Simulation summary

Formula & Space group & System & Method & Result & measured \\
\hline
orthorhombic GaFe$_2$N$_3$ & Imm2, no. 44 & -1.2% biaxial strain in the (100) plane & DFT (PBE) & unit cell dimension a 3.139 Å; lattice parameter b 9.331 Å; c-axis length 4.176 Å; mass density 6.066 g/cc; mean nearest-neighbour distance 1.857 Å; d$_{min}$(N–first shell) 1.834 Å & - \\
monoclinic Hf$_2$P$_3$I$_3$ & Pm, no. 6 & - & PBE+D3(BJ) & unit cell dimension a 7.854 Å; lattice parameter b 3.657 Å; c-axis length 8.805 Å; mass density 5.945 g/cc; mean nearest-neighbour distance 2.546 Å; lattice parameter β (conventional cell) 113.4 deg & - \\
InGa3Al2N6 & P3m1 & - & DFT (PBE) & unit cell dimension a 3.243 Å; c-axis length 15.89 Å; mass density 5.302 g/cc; mean nearest-neighbour distance 1.954 Å; d$_{min}$(N–first shell) 1.901 Å; longest center-to-vertex distance in the N coordination polyhedron 2.203 Å & - \\
tetragonal GeScSbSe$_2$Te$_2$ & I$\bar{4}$m2, no. 119 & -1.2% uniaxial strain along [001] & r2SCAN meta-GGA & unit cell dimension a 5.775 Å; c-axis length 11.66 Å; mass density 5.573 g/cc; mean nearest-neighbour distance 2.812 Å; d$_{min}$(Se–first shell) 2.737 Å; longest center-to-vertex distance in the Se coordination polyhedron 2.893 Å & - \\
GeZn2PSb & P4mm & at 3 GPa & DFT (PBE) & unit cell dimension a 3.890 Å; c-axis length 7.016 Å; mass density 5.571 g/cc; mean nearest-neighbour distance 2.659 Å; d$_{min}$(Zn–first shell) 2.596 Å; longest center-to-vertex distance in the Zn coordination polyhedron 2.961 Å & - \\
cubic NbAlPbLaO$_6$ & F$\bar{4}$3m, no. 216 & +1% biaxial strain in the (111) plane & r2SCAN meta-GGA & unit cell dimension a 7.868 Å; mass density 7.667 g/cc; mean nearest-neighbour distance 2.076 Å; d$_{min}$(Nb–first shell) 2.021 Å; longest center-to-vertex distance in the Nb coordination polyhedron 2.036 Å; lattice strain perpendicular to the (111) planes -1.279 % & - \\
rhombohedral Bi$_2$SnPb & R3m, no. 160 & - & DFT-LDA & unit cell dimension a 4.291 Å; c-axis length 23.52 Å; mass density 9.880 g/cc; mean nearest-neighbour distance 3.131 Å & - \\
B1 silver(I) fluoride & - & - & DFT (PBE) & unit cell dimension a 5.011 Å; mass density 6.698 g/cc; mean nearest-neighbour distance 2.505 Å & a = 4.92 Å (cF8), density 7.076 g/cm³ (rock salt (B1)) \\